Simulation summary

compound; space group; case; method; result
tetragonal perovskite BaPbO₃; -; +2% biaxial strain in the (100) plane; optPBE-vdW; "energy relative to the unstrained cell 6.209 meV/atom; mean in-plane stress, positive in tension 3.097 GPa"
hexagonal-diamond Ge; No. 194; +1% uniaxial strain along [1-100]; DFT-PBEsol; "energy relative to the unstrained cell 0.885 meV/atom; uniaxial stress, positive in tension 1.184 GPa"
tetragonal Ga₄NPAs₂; No. 115; -; WC; calculated band gap 0.00 eV
hexagonal Ti₂AgCuAl₂; No. 187; -; DFT-HSE06; density of states within about 0.2 eV of the Fermi level 0.632 states/eV per atom
HfZrNi4Cu6; Immm; -; DFT (LDA); density of states within about 0.4 eV of the Fermi level 0.589 states/eV per atom
trigonal AuPd; No. 156; -; DFT-PBEsol; "resistivity times mean free path, ρλ (in the basal plane) 7.660 10⁻¹⁶ Ω m²; resistivity times mean free path, ρλ (along c) 17.10 10⁻¹⁶ Ω m²"
cubic Pt₇In; No. 225; -; DFT-PBEsol; "lowest optical phonon at the zone centre (negative if imaginary) 80.36 cm⁻¹; electron-phonon coupling constant λ 0.381; electrons' mean free path at 300 K 5.329 nm"
orthorhombic BeZnTe₂; No. 31; -; DFT-r2SCAN; mean electron mass 0.39 electron masses